Computed values

Compound, Space group, System, Method, Thermal expansion anisotropy (α_max − α_min along the cell axes) from 300 K to 1200 K in MD with a DFT-corrected potential [ppm/°C]
Ge1 K1 Na3 Nb2 O12 Te1, "C2/m, monoclinic", temperature: 1200, PET-MAD corrected by r2SCAN, 7.2